Computed values

MgAu5Bi [P4/mmm], neutral Au vacancy (10-fold site), 28-atom cell, from the pure elements
functional: optB88-vdW
remark: doubtful: it includes the strain energy of another functional's geometry
formation energy: 0.55 eV

Ba1 Bi1 H1 Mg1 [P3m1], neutral Bi monovacancy, 32-atom cell, chemical potentials of the pure elements
functional: GGA-PBEsol
formation energy: 2.66 eV

Nb1 S7 Se1 W3 [Cm], neutral native S interstitial, 24-atom cell, chemical potentials of the pure elements
functional: r²SCAN+D3(BJ)-ATM
remark: doubtful: the cells may differ in a second way, such as a distortion that only some of them made, so their differences needn't come from the stated change
formation energy: 2.37 eV

Ag1 Cu4 Pd1 Sn2 [Pm], neutral Sn-on-Pd antisite defect, 32-atom cell, chemical potentials of the pure elements
functional: HSE
remark: doubtful: it includes the strain energy of another functional's geometry
formation energy: 2.42 eV

C1 Mo1 N1 Nb1 [P-6m2], neutral Nb-on-Mo antisite defect, 32-atom cell, chemical potentials of the pure elements
functional: HSE
remark: doubtful: it includes the strain energy of another functional's geometry
formation energy: -1.06 eV

Cu1 Ga4 In1 O8 [F-43m], neutral In-on-Ga antisite defect, 28-atom cell, chemical potentials of the pure elements
functional: MACE-MPA-0 (machine-learned potential)
formation energy: 1.11 eV

NpB2C [R-3m], neutral C vacancy, 24-atom cell, from the pure elements
functional: r²SCAN
remark: doubtful: it includes the strain energy of another functional's geometry
formation energy: 1.50 eV

MgMoPt6 [P4/mmm], neutral Mo-on-Pt antisite (next to 4 Mg and 8 Pt), 32-atom cell, from the pure elements
functional: PET-OMAD-S (machine-learned potential)
formation energy: 1.23 eV

Ba4Ag3Cu [Pmm2], neutral Ba vacancy (next to 7 Ag), 32-atom cell, from the pure elements
functional: r²SCAN
formation energy: 1.63 eV

YNbSn [P4/nmm], neutral Nb-on-Y antisite, 24-atom cell, from the pure elements
functional: optB88-vdW
remark: doubtful: it includes the strain energy of another functional's geometry
formation energy: 1.67 eV

Au1 Ca2 Pt4 Sn3 [P-4m2], neutral Pt monovacancy (site 1 of 3), 30-atom cell, chemical potentials of the pure elements
functional: r²SCAN
formation energy: 1.37 eV

Ge2 Ni7 Pd1 Si6 [Pm], neutral native Ge interstitial, 32-atom cell, chemical potentials of the pure elements
functional: GGA-PBEsol
formation energy: 3.60 eV

BaH4O3 [Pmc21], neutral O interstitial, 32-atom cell, from the pure elements
functional: GGA-PBEsol
formation energy: 0.84 eV

CdZn5SeTe5 [P3m1], neutral F interstitial, 36-atom cell, from the pure elements
functional: DFT-LDA
remark: doubtful: it includes the strain energy of another functional's geometry
formation energy: -2.10 eV

Mo1 N5 Ta1 W3 [P3m1], neutral interstitial O, 40-atom cell, chemical potentials of the pure elements
functional: r²SCAN+D3(BJ)-ATM
formation energy: 3.79 eV

Hf3FeCo2 [P-3m1], neutral Co vacancy (site 3 of 3), 36-atom cell, from the pure elements
functional: r²SCAN
formation energy: 2.01 eV

Sb3Se4, neutral Sb vacancy (site 1 of 2) in a sheet, 28-atom cell, Sb-rich
functional: r²SCAN
remark: doubtful: it includes the strain energy of another functional's geometry
formation energy: -1.27 eV

As2 Ga3 Sb1 [R3], neutral Ga monovacancy (site 1 of 4), 24-atom cell, chemical potentials of the pure elements
functional: PET-OMat-S (machine-learned potential)
formation energy: 2.17 eV

Br6 I1 K1 [P-1], neutral interstitial H, 24-atom cell, chemical potentials of the pure elements
functional: GGA-PBEsol
formation energy: 0.55 eV

In5GaN5Sb [P3m1], neutral N vacancy (site 2 of 5), 36-atom cell, from the pure elements
functional: mBEEF
remark: doubtful: it includes the strain energy of another functional's geometry
formation energy: 1.66 eV

Cs2 F5 K1 O1 Zr1 [I4mm], neutral F monovacancy (6-fold site), 30-atom cell, chemical potentials of the pure elements
functional: GGA-PBEsol
formation energy: 6.30 eV

Co4 P2 Zr1 [P4_2/mnm], neutral Zr monovacancy, 28-atom cell, chemical potentials of the pure elements
functional: BEEF-vdW
remark: doubtful: it includes the strain energy of another functional's geometry
formation energy: 3.54 eV

In1 Mn1 S3 Ti1 [Cmcm], neutral S-on-Ti antisite defect, 36-atom cell, chemical potentials of the pure elements
functional: GGA-PBEsol
remark: not the ground state
formation energy: 5.80 eV

Sc5As3 [P63/mcm], neutral Sc vacancy (15-fold site), 48-atom cell, Sc-rich
functional: HSE
remark: doubtful: it includes the strain energy of another functional's geometry
formation energy: 2.08 eV

N1 O1 Zr3 [R-3], neutral native Zr interstitial, 30-atom cell, chemical potentials of the pure elements
functional: vdW-DF3-opt1
remark: doubtful: it includes the strain energy of another functional's geometry
formation energy: 4.58 eV

Pd5SnSe [P4/mmm], neutral Se vacancy, 28-atom cell, from the pure elements
functional: GGA-PBEsol
formation energy: 1.50 eV

tantalum diarsenide [C2/m], neutral As monovacancy (6-fold site), 36-atom simulation cell, Ta-rich chemical potentials
functional: r²SCAN
formation energy: 2.05 eV

S1 Si1 Y2 [I4_1/amd], neutral Y monovacancy, 32-atom cell, chemical potentials of the pure elements
functional: r²SCAN
formation energy: 5.37 eV

Cu1 Mo1 Nb2 [P4/mmm], neutral Cu-on-Nb antisite defect, 32-atom cell, chemical potentials of the pure elements
functional: HSE
remark: doubtful: it includes the strain energy of another functional's geometry
formation energy: 1.11 eV

Cd1 O7 Zn6 [C2], neutral O monovacancy (site 2 of 4), 28-atom cell, chemical potentials of the pure elements
functional: GGA-PBEsol
formation energy: 3.84 eV

Cl4 Cu1 Li3 [R3m], neutral Cu monovacancy, 32-atom cell, chemical potentials of the pure elements
functional: AM05
remark: doubtful: it includes the strain energy of another functional's geometry
formation energy: -0.18 eV

C7 Hf5 Nb1 Ti1 [Cm], neutral Hf monovacancy (site 5 of 5), 42-atom cell, chemical potentials of the pure elements
functional: HSE
remark: doubtful: it includes the strain energy of another functional's geometry
formation energy: 11.02 eV